Computed values

Formula & Space group & System & Method & Remark & Result \\
\hline
TiTa$_{2}$Mo$_{3}$ intermetallic & P4/mmm, No. 123 & (110) facet, t$_{film}$ = 4.5 Å & DFT-r2SCAN & - & density of states within about 0.2 eV of the Fermi energy 1.336 states/eV per atom \\
LaYSeS & R3m & (11-20) surface, 8.0 Å film & DFT-r2SCAN & - & density of states within about 0.2 eV of the Fermi energy 0.613 states/eV per atom \\
ZnAl$_{3}$ intermetallic & P4/mmm, No. 123 & (110) facet, t$_{film}$ = 4.0 Å & WC & doubtful & density of states within about 0.2 eV of the Fermi energy 0.417 states/eV per atom \\
trinickel aluminide(100) surface & Pmmn, No. 59 & t$_{film}$ = 8.1 Å & DFT-PBEsol & - & density of states within about 0.2 eV of the Fermi energy 1.373 states/eV per atom \\
Ti$_{3}$Te (titanium telluride) & Pm-3m, No. 221 & (111) facet, t$_{film}$ = 7.1 Å & DFT-r2SCAN & - & density of states within about 0.2 eV of the Fermi energy 1.453 states/eV per atom \\
RuAl$_{6}$Si$_{2}$ (ruthenium aluminum silicide) & P-62m, No. 189 & (10-10) facet, t$_{film}$ = 11.7 Å & DFT-HSE06 & - & density of states within about 0.2 eV of the Fermi energy 0.157 states/eV per atom \\
Sr$_{3}$Pd$_{2}$Sn$_{3}$ intermetallic & C2/m, No. 12 & - & DFT-PBEsol & - & density of states within about 0.2 eV of the Fermi energy 0.502 states/eV per atom; Voigt–Reuss–Hill shear modulus 23.61 GPa; Hill-averaged Young's modulus 60.16 GPa; ν$_{H}$ 0.274; longitudinal sound speed in the polycrystalline material 3.459 km s⁻¹; transverse sound velocity v$_{t}$ of the polycrystalline aggregate 1.930 km s⁻¹ \\
Hf$_{2}$TiNi intermetallic & P4/mmm, No. 123 & (110) facet, t$_{film}$ = 8.8 Å & DFT (LDA) & - & density of states within about 0.2 eV of the Fermi energy 1.298 states/eV per atom \\